Compound  System  Method  Remark  Largest depth attained by Ar along the inward normal from the uppermost host atom (negative above it) [angstrom]  Projectile–N distance of closest approach [angstrom]  Projectile–Ti distance of closest approach [angstrom]  Maximum Ti recoil energy in the slab [eV]  Maximum N recoil energy in the slab [eV]
pristine TiN(100)  one impact of a neutral 50 eV Ar atom, incident along the normal, aimed at a point 0.1 Å from the highest Ti atom, on a line that passes 0.10 Å from Ti 0.2 Å below the top and 0.10 Å from N 2.2 Å below the top, slab at 0 K  r²SCAN molecular dynamics  one trajectory, not a mean  -0.91  2.24  1.33  31.90  9.47